First-principles data

Calculations on the titanium manganese telluride TiMnTe4 (#164) (+2.25% shear, axes [11-20] and [0001]) with rVV10 (remark: without LO-TO splitting) yield a maximum zone-center phonon frequency (no LO-TO splitting) of 258 cm⁻¹.

Calculations on Mg5SSeTe3 (#160) with HISS yield an electron effective mass m* of 0.24 m_e.